SCAN run on Ag5InSn2 (Pmm2, #25), under an applied pressure of 4 GPa finished: volume = 18.8 Å³/atom
DFT (PBEsol) run on Al3NO3 (R-3m, #166) finished: volume = 9.2 Å³/atom